First-principles data

crystal & space group & system & method & result \\
\hline
Zn15RhO16 & Cm & - & harmonic phonons (r2SCAN, with PBEsol+U's Born charges) & r2SCAN frequency of the lowest optical mode at Γ (negative values denote imaginary frequencies) 67 cm^-1; highest Γ-point phonon frequency without LO-TO splitting (r2SCAN) 552 cm^-1; r2SCAN frequency of the softest cell-doubling mode (imaginary shown as negative) 54 cm^-1; frequency of the leading phonon instability in r²SCAN (negative, 0 if no mode is unstable) 0 cm^-1; maximum phonon wavenumber at the r2SCAN level 558 cm^-1; average phonon frequency ⟨ω⟩ calculated with r2SCAN 312 cm^-1 \\
BiHg2Cs & No. 62 & (102)-oriented surface & r2SCAN & surface energy γ 0.22 J m⁻² \\